According to mBEEF, trigonal InCaCsBr₆ in P312 (remark: doubtful: it includes the strain energy of another functional's geometry) has a formation energy from the elements of -1.75 eV per atom. According to DFT-HSE06, a (010)-oriented surface of monoclinic SnBi₂FeO₆ in P2₁/c (6.0 Å thick) has a computed electronic band gap of 2.56 eV. According to DFT-HSE06, a (100)-oriented surface of tetragonal PdRhLaP₂ in P4/nmm (8.4 Å thick) has a work function φ of 4.10 eV. At the HSE06+D3(BJ) level, the Ge_{Ga} defect (site 3 of 3) in hexagonal Ga₃InTe₄ in P6₃mc (sublattice concentration 1/18) shows a computed maximum gap around the Fermi energy of 0.400 eV and a computed energy of the lowest unoccupied state relative to the highest occupied state of 0.000 eV. At the r2SCAN+SOC level, a (001)-oriented surface of orthorhombic AgYMg₄ in Pmma (22.9 Å thick) shows a work function φ of 3.36 eV. At the DFT-PBEsol level, a neutral La-on-Al antisite (site 1 of 3) in La2AgCu3Al4 in P-4m2 (30-atom cell) shows a DOS within ~0.4 eV of E_F of 0.624 states/eV per atom. According to mBEEF, the S_{O} defect (site 1 of 9) in monoclinic TiO in Pm (sublattice concentration 1/18) (remark: doubtful: it includes the strain energy of another functional's geometry) has an energy of substitution of 4.88 eV. According to PET-OMat-S (machine-learned potential), Ta substituting for Hf in CrHfAs2 in P-3m1 (1 in 8) has an energy of substitution of 1.32 eV. According to mBEEF, the (100) surface of LaNiGe in P4/nmm (8.4 Å film) has a work function φ of 2.91 eV. At the RS-DDH level, the Te_{Cl} defect in teepleite (Na₂H₄BO₄Cl) (sublattice concentration 1/4) shows a computed maximum gap around the Fermi energy of 4.982 eV, a computed energy of the lowest unoccupied state relative to the highest occupied state of 0.000 eV, a net μ_spin per cell of 1 Bohr magnetons and a largest atomic spin magnetic moment of 0.399 Bohr magnetons. At the PBEsol+DMFT level, rhombohedral Al₂Cu₃Co₂ in R3m shows a largest persistent d-electron local moment in the paramagnet of 1.247 Bohr magnetons, a largest instantaneous d-electron local moment of 1.753 Bohr magnetons and a ratio of the quasiparticle effective mass to the band mass of 2.714. At the DFT-HSE06 level, the In_{Bi} defect in hexagonal BiGa₅Sr₅ in P-6m2 (sublattice concentration 1/4) shows a DOS within ~0.4 eV of E_F of 0.240 states/eV per atom. According to r2SCAN+SOC, Y8CP3S4 in R-3m has a DOS within ~0.4 eV of E_F of 0.263 states/eV per atom. According to DFT (LDA), a thin film exposing the (10-10) face of Pt₃GeBi₅ (roughly 11 angstroms thick, using the ordered phase's crystallographic axes, outermost bismuth atoms replaced by antimony) has a computed electronic band gap of 0.00 eV. At the HSEsol level, the (10-10) surface of RuCo3 in P-3m1 (4.4 Å film) shows a computed electronic band gap of 0.00 eV. At the DFT-r2SCAN level, tetragonal Cu₃Ag₅ in I4mm shows a unit-cell edge length a of 3.983 Å, a c-axis lattice parameter of 15.27 Å, a mass density of 10.01 g/cm³, a mean distance to the closest neighbouring atom of 2.668 Å and a minimum nearest-neighbour distance of 2.570 Å. At the MACE-MPA-0 (machine-learned potential) level, a substitutional vanadium impurity at the niobium site in tetragonal InNb₂ in I4/mmm (sublattice concentration 1/18) shows an energy of substitution of 0.13 eV. At the DFT-r2SCAN level, tetragonal CdNa₂SiSe₄ in I-4 shows a formation energy from the elements of -0.93 eV per atom. According to DFT-HSE06, a (11-20)-oriented surface of hexagonal AuHf₄GeN₂ in P-6m2 (6.4 Å thick) (remark: doubtful) has a DOS within ~0.2 eV of E_F of 0.428 states/eV per atom. At the DFT-PBEsol level, the Ru_{Al}⁰ defect in cubic AlRuNbMg in F-43m (32-atom simulation cell, with respect to the elemental phases) shows an E_form of 3.51 eV. According to DFT-PBEsol, the Cs_{Rb} defect in orthorhombic GaRbH₂ in Pnma (sublattice concentration 1/16) has a computed maximum gap around the Fermi energy of 1.418 eV and a computed energy of the lowest unoccupied state relative to the highest occupied state of 1.418 eV. According to HSE12s, triclinic Ag₂Ni₂CoRh in P1 (remark: doubtful: the cells may be in different spin or electronic states, so their differences needn't come from the stated change) has a largest atomic spin magnetic moment of 2.449 Bohr magnetons. According to DFT-HSE06, the V_{Zr}⁰ defect in tetragonal Ta₃ZrC₄ in I4/mmm (32-atom simulation cell, with respect to the elemental phases) (remark: doubtful: it includes the strain energy of another functional's geometry) has an E_form of 5.69 eV. According to BEEF-vdW, the (11-20) surface of In4NP3 in P3m1 (8.0 Å film) (remark: doubtful: it includes the strain energy of another functional's geometry) has a γ_surf of 0.45 J/m².